Calculated properties

## SnGeSi₄ (Imm2, No. 44)
DFT-PBEsol results
shear sound speed (polycrystalline): 3.654 km s⁻¹
Debye temperature from elastic wave velocities: 426.6 K

## BiGa₂Sb (P4̄m2, No. 115)
DFT-r2SCAN results
shear sound speed (polycrystalline): 2.117 km s⁻¹
Debye temperature from elastic wave velocities: 224.2 K

## Ba₂O₂Te (C2/m, No. 12)
DFT-PBEsol results
shear sound speed (polycrystalline): 2.027 km s⁻¹
Debye temperature from elastic wave velocities: 229.8 K

## In4SbPBi2 (I-4)
PET-MAD-S 1.6+D3(BJ) (machine-learned potential) results
shear sound speed (polycrystalline): 1.815 km s⁻¹
Debye temperature from elastic wave velocities: 187.5 K

## Mo3WIr2Cu2 (C222)
MACE-MPA-0 (machine-learned potential) results
shear sound speed (polycrystalline): 2.633 km s⁻¹
Debye temperature from elastic wave velocities: 361.7 K

## MoNb₂O₈ (P1, No. 1)
DFT-PBEsol results
shear sound speed (polycrystalline): 3.515 km s⁻¹
Debye temperature from elastic wave velocities: 487.7 K

## Pd₂NiSc₉ (Immm, No. 71)
PET-OMat-S (machine-learned potential) results
shear sound speed (polycrystalline): 2.698 km s⁻¹
Debye temperature from elastic wave velocities: 325.1 K

## PdNi₃O₄ (Fmmm, No. 69)
PET-OMAD-S (machine-learned potential) results
shear sound speed (polycrystalline): 2.650 km s⁻¹
Debye temperature from elastic wave velocities: 410.1 K

## CsRb3TlBr5 (P1)
DFT-r2SCAN results
shear sound speed (polycrystalline): 1.270 km s⁻¹
Debye temperature from elastic wave velocities: 121.5 K

## Ba2SrNa (P4mm)
DFT-PBEsol results
shear sound speed (polycrystalline): 1.230 km s⁻¹
Debye temperature from elastic wave velocities: 109.2 K

## SnHgAgCuSe₄ (I4̄, No. 82)
DFT (LDA) results
shear sound speed (polycrystalline): 1.665 km s⁻¹
Debye temperature from elastic wave velocities: 190.9 K

## Ba3Sr3As2PBr3 (Cm)
DFT-PBEsol results
shear sound speed (polycrystalline): 1.954 km s⁻¹
Debye temperature from elastic wave velocities: 199.5 K

## Ni₂PtPd (P4/mmm, No. 123)
DFT-HSE06 results
shear sound speed (polycrystalline): 2.057 km s⁻¹
Debye temperature from elastic wave velocities: 289.1 K

## Ga₃PtPd₂Zr₃Li₃ (Imm2, No. 44)
PET-OMat-S+D3(BJ) (machine-learned potential) results
shear sound speed (polycrystalline): 2.800 km s⁻¹
Debye temperature from elastic wave velocities: 374.5 K

## SnPt₄Ti₄Si₃ (P4̄3m, No. 215)
PET-OMAD-S (machine-learned potential) results
shear sound speed (polycrystalline): 2.664 km s⁻¹
Debye temperature from elastic wave velocities: 343.4 K

## Al₄N₃P (I4̄2m, No. 121)
DFT-PBEsol results
shear sound speed (polycrystalline): 5.350 km s⁻¹
Debye temperature from elastic wave velocities: 764.2 K

## Cu₄ScY₃Si₄ (C2/m, No. 12)
DFT-PBEsol results
shear sound speed (polycrystalline): 3.450 km s⁻¹
Debye temperature from elastic wave velocities: 440.1 K

## MgSO₄ (Pmn2₁, No. 31)
DFT-PBEsol results
shear sound speed (polycrystalline): 3.859 km s⁻¹
Debye temperature from elastic wave velocities: 579.0 K

## Co3PtSi8 (Pm-3m)
PET-OMAD-S (machine-learned potential) results
shear sound speed (polycrystalline): 3.120 km s⁻¹
Debye temperature from elastic wave velocities: 439.9 K

## Rh₄Ti₃HfAs₄ (P4̄3m, No. 215)
PET-OMAD-S (machine-learned potential) results
shear sound speed (polycrystalline): 2.590 km s⁻¹
Debye temperature from elastic wave velocities: 337.3 K

## AlTi (Pmma, No. 51)
DFT-PBEsol results
shear sound speed (polycrystalline): 4.158 km s⁻¹
Debye temperature from elastic wave velocities: 548.9 K

## TiHf₂N (Immm, No. 71)
DFT-r2SCAN results
shear sound speed (polycrystalline): 2.895 km s⁻¹
Debye temperature from elastic wave velocities: 379.0 K

## AgCuW₁₀ (Immm, No. 71)
EAM (force field) results
shear sound speed (polycrystalline): 2.709 km s⁻¹
Debye temperature from elastic wave velocities: 356.6 K

## Ru2PtNi (Pmmm)
SG4 results
shear sound speed (polycrystalline): 3.187 km s⁻¹
Debye temperature from elastic wave velocities: 449.2 K

## AuV (Pmma, No. 51)
DFT-HSE06 results
shear sound speed (polycrystalline): 2.028 km s⁻¹
Debye temperature from elastic wave velocities: 275.4 K

## Co₂PtNi₅ (I4/mmm, No. 139)
PET-OMat-S (machine-learned potential) results
shear sound speed (polycrystalline): 2.985 km s⁻¹
Debye temperature from elastic wave velocities: 438.4 K

## NbTa₃As₄P₄ (P1, No. 1)
DFT-PBEsol results
shear sound speed (polycrystalline): 3.472 km s⁻¹
Debye temperature from elastic wave velocities: 447.6 K

## VAgCu₂Te₄ (P4̄2m, No. 111)
DFT-r2SCAN results
shear sound speed (polycrystalline): 1.596 km s⁻¹
Debye temperature from elastic wave velocities: 174.4 K

## Nb8Cu2AlIn (P422)
MACE-MPA-0 (machine-learned potential) results
shear sound speed (polycrystalline): 2.054 km s⁻¹
Debye temperature from elastic wave velocities: 266.5 K

## SnCdCu₂Se₃S (Cm, No. 8)
MACE-MPA-0 (machine-learned potential) results
shear sound speed (polycrystalline): 1.853 km s⁻¹
Debye temperature from elastic wave velocities: 213.7 K

## In₃GaAs₂PSb (Pm, No. 6)
DFT-PBEsol results
shear sound speed (polycrystalline): 2.224 km s⁻¹
Debye temperature from elastic wave velocities: 244.4 K

## ZrBa₂Li₂Se₅ (C2/m, No. 12)
DFT-PBEsol results
shear sound speed (polycrystalline): 2.062 km s⁻¹
Debye temperature from elastic wave velocities: 232.1 K